First-principles data

crystal & system & theory & remark & s-like net spin within the atom's PAW radius [electrons] & p component of the local spin magnetization in the PAW sphere [electrons] \\
\hline
a-InGaZnO$_{4}$ (cooling rate 270 K/ps) & O atom (neighbours Ga at 1.89 Å (which has 4 O), Ga at 1.92 Å (4 O), In at 2.37 Å (6 O), In at 2.38 Å (4 O); 2.63 Å from the defect) at an O vacancy (charge +1; the missing O was bonded to 2 In and 1 Ga; nearest metals In at 2.0 Å, In at 2.1 Å, Ga at 2.3 Å, Ga at 3.5 Å and In at 3.8 Å) & r²SCAN & a learned potential made the glass; this form is never the stable one in HSE06 & 0.007 & 0.048 \\